First-principles data

BaCaAs₂ (P-6m2, no. 187) by HSE06 hybrid DFT -> electron effective mass 0.21 m₀
Pb₂SSe, atomically thin sheet by r2SCAN meta-GGA (remark: doubtful) -> CBM depth below vacuum 2.68 eV
arsenopyrite-type FeAsTe by PET-OMat-S (machine-learned potential) -> formation enthalpy -0.25 eV per atom
ZrV₄W (F-43m, no. 216) by HSE03 -> DOS near E_F (about ±0.4 eV) 1.056 states/eV per atom
Al₅P₄Sb (Cm, no. 8) by HSE12s -> theoretical minimum direct band gap 1.363 eV, hole effective mass (harmonic mean over directions) 0.342 m₀
L12 NbRu₃ (Pm-3m, no. 221), point defect Cd_Nb, 1 out of 8 by TM -> DOS near E_F (about ±0.4 eV) 1.168 states/eV per atom
Sc3In2Al3N8 (P3m1), neutral In vacancy (site 2 of 2), 48-atom cell by HSE06 hybrid DFT (remark: doubtful) -> theoretical width of the largest electronic gap close to E_F 1.013 eV
InBiTe (Pnma), (010) surface, 4.4 Å film by HSE06 hybrid DFT -> theoretical electronic band gap 0.00 eV